First-principles data

With r²SCAN, we obtain for a freestanding [110]-oriented nanowire, 0.42 nm in diameter, of molybdenum (Mo) (space group Im-3m) (4 atoms per repeat) (remark: this method missed its lab check on elements' work functions) a work function Φ of 3.60 eV.
With PBEsol on rescaled r2SCAN geometries, we obtain for a freestanding [010]-oriented nanowire, 1.05 nm in diameter, of iridium monosilicide (IrSi) (space group Pnma) (20 atoms per repeat, as Ir10Si10) (remark: this method missed its lab check on elements' work functions) a work function Φ of 4.76 eV.
Calculations on a freestanding [110]-oriented nanowire, 0.44 nm in diameter, of Ru2Al3 (space group I4/mmm) (5 atoms per repeat, as Al3Ru2) with RPBE on rescaled r2SCAN geometries (remark: this method missed its lab check on elements' work functions) yield a work function Φ of 4.30 eV.
Calculations on adsorbed Al(CH3) on Al/Cu-terminated θ-CuAl2(101) (1.41 nm² cell) with rev-vdW-DF2 (remark: at best metastable in rev-vdW-DF2) yield a work function at a coverage of 11.4 per nm² of 4.06 eV and a mean Bader charge per adsorbate at 11.4 per nm² of 0.26 e.